Simulation summary

formula & case & functional & remark & result \\
\hline
dissociation of adsorbed C₂H₂ into 2 adsorbed CH on Rh(111) with 3.0 preadsorbed CHC per nm² & slab cell with a surface area of 1.01 nm² & RPBE//rev-vdW-DF2 & - & activation energy from the adsorbed reactant 0.90 eV; Ea,rev (from separately adsorbed products) 1.50 eV \\
single Na impurity atom in glassy SiOₓ with x = 1.75 & EF halfway between the valence and conduction band edges & PBEsol on r²SCAN geometries & not checked against measurements; the glass is a bond-switching model & thermodynamically stable charge state 1 e \\